Computed values

formula	space group	system	theory	remark	ΔE_f [eV]
tohdite (HAl5O8)	-	neutral missing O atom (v(O)) (site 4 of 4), 28-atom cell, chemical potentials of the pure elements	rSCAN	doubtful: it includes the strain energy of another functional's geometry	7.32
Bi2O2S	Fmmm	neutral Bi vacancy, 25-atom cell, from the pure elements	SevenNet-0+D3(BJ) (machine-learned potential)	-	4.86